Computed values

DFT (r2SCAN) gives an ordered alloy with In on 1 of 4 Ga sites in GaN [P63mc] (wurtzite structure, neutral Ga3InN4 cell of symmetry P3m1, In fills whole (0001) planes, in shear on (10-10) along [-12-10], other stresses relaxed) a strain normal to the plane (at 1.4% shear strain) of 0.0 %, a strain normal to the plane (at 3.5% shear strain) of 0.1 %, a strain normal to the plane (at 7% shear strain) of 0.4 %, a strain normal to the plane (at 10.5% shear strain) of 0.8 %, a strain normal to the plane (at 14% shear strain) of 1.4 % and a strain normal to the plane (at 17.5% shear strain) of 2.0 %.